Computed values

We ran r²SCAN on Nb5Rh (C2/m) and found that its formation energy per atom is -0.22 eV/atom.